Simulation summary

According to G0W0@ωB97X-D3(BJ)//ωB97X-D3(BJ), gaseous Sc(NEtMe)2(OH) (name: bis(ethylmethylamido)(hydroxo)scandium) (remark: not checked against measurements) has an IE of occupied level 13, numbered from the top with degenerate levels merged of 15.3 eV, an IE of occupied level 14, numbered from the top with degenerate levels merged of 15.6 eV, an IE of occupied level 15, numbered from the top with degenerate levels merged of 15.7 eV, an IE of occupied level 16, numbered from the top with degenerate levels merged of 15.9 eV, an IE of occupied level 17, numbered from the top with degenerate levels merged of 18.9 eV and an IE of occupied level 18, numbered from the top with degenerate levels merged of 21.2 eV.
According to G0W0@ωB97X-D3(BJ)//ωB97X-D3(BJ), gaseous MoO2FCl (name: chlorofluorodioxomolybdenum) (remark: not checked against measurements) has an IE of occupied level 13, numbered from the top with degenerate levels merged of 29.3 eV and an IE of occupied level 14, numbered from the top with degenerate levels merged of 36.8 eV.